Computed values

[RPBE//r2SCAN+rVV10] a-HfO₂ with 6.7 F/nm², reaction Hf* + 4 F* + 4 CH3OH(g) → Hf vacancy + Hf(OCH3)4(g) + 4 HF(g) at a top Hf atom (originally bonded to 5 F and 1 O), 1.19 nm^2 surface supercell (remark: r2SCAN+rVV10 missed its lab check on which materials etch; one patch of a glass that a learned potential made; the surface is metastable, as it has a lower form): overall reaction energy, normalised to the number of atoms removed = 3.62 eV
[RPBE//r2SCAN+rVV10] α-cristobalite SiO₂(101) with an F coverage of 4.9 nm⁻², ligand transfer F* + BBr3 → Br* + BFBr2, which hands Br to a top Si atom (originally bonded to 3 O and 1 F), 1.63 nm^2 surface supercell (remark: not checked against measurements): energy of adsorption before the reaction step (negative if bound) = 0.27 eV, overall reaction energy, separated reactants to separated products = -0.01 eV, ΔE_rxn (separated reactants → adsorbed products, before desorption) = 0.20 eV, E_des(product) = -0.21 eV